DFT results

Q: What does rev-vdW-DF2 give for atomic H adsorbed on Ru/Si-terminated CsCl-type RuSi(110) precovered with 9.3 SiCl per nm² (0.97 nm² surface supercell) (remark: the surface itself rearranges; an adsorbed state may be short-lived; the layer has a lower arrangement that the search missed)?
A: The net adsorbate charge (Bader partitioning of the electron density) is -0.15 e, the Δφ on adsorption is 0.30 eV and the harmonic ν_max of the adsorbate is 1837 cm^-1.

Q: What does r²SCAN+rVV10 give for MgCp2 adsorbed on GaN(0001), with OH on three in four of the top Ga atoms and H2O on the rest (adsorbed as the whole molecule, 0.95 per square nanometre) (remark: partly dissociated, with a bond stretched by over 18%; the gap nearly closes, so it's sensitive to the cell and method; the slab has an unscreened polarization field; the surface is metastable, as it has a lower form; a bond of the surface opens)?
A: The Bader net charge on the adsorbed molecule or its fragments is 0.22 e and the vacuum level shift upon adsorption is 1.61 eV.